Simulation summary

## tetragonal CrB [I41/amd], (110) surface, 6.1 Å film
DFT-PBEsol results
vacuum work function: 5.11 eV
experimental value: CrB (Cmcm): work function 3.03 eV (298 K)

## WMoCaBaO8 [I-4]
PET-OMat-S (machine-learned potential) results
V/N: 15.6 Å³/atom

## GaAl3As3Sb [Cm], (010) surface, 8.1 Å film
PBE0@PBE results
theoretical Eg (direct): 2.595 eV

## Sn2Ge3SiN8 [C2], neutral Ge vacancy (site 1 of 2), 28-atom cell
DFT-PBE results
theoretical largest Eg near the Fermi energy: 0.256 eV
theoretical gap between the highest occupied and lowest unoccupied levels: 0.015 eV

## SnGeSSe [R3m]
PET-OMat-S (machine-learned potential) results
elastic modulus C44: 27.35 GPa
Poisson's ratio νH in the Hill approximation: 0.245
vL (polycrystal): 3.488 km s⁻¹
polycrystalline transverse sound velocity: 2.027 km s⁻¹
Debye temperature (elastic): 229.8 K

## Sb4As3Br3 [P-1], chlorine-on-bromine substitution (Cl_Br) (next to 6 Sb), 1 in 9
DFT (LDA) results
density of states within about 0.4 eV of the Fermi energy: 0.207 states/eV per atom

## fcc aluminium, (001)-oriented surface, 10.0 Å film
DFT-PBEsol results
remark: doubtful: it includes the strain energy of another functional's geometry
E_surf: 1.04 J m⁻²
experimental value: Al (Fm-3m): mean surface energy 0.98 J/m² (solid-vapor surface)

## Ti2AgZn [P4/mmm], (110) surface, 6.0 Å film
DFT-PBE results
net magnetization: 0.13 Bohr magnetons per atom